Computed values

With RPBE, we obtain for monoclinic O1 Sc3 Zr1 [Cm] (compare: mixture) a RPBE band gap of 0.00 eV.
With RPBE, we obtain for NdMo6Te8 [R-3] (compare: mixture) (remark: 4f levels left out) a RPBE band gap of 0.00 eV.
With RPBE, we obtain for Y3Ni4Zn2 [Amm2] (compare: mixture) a RPBE band gap of 0.00 eV.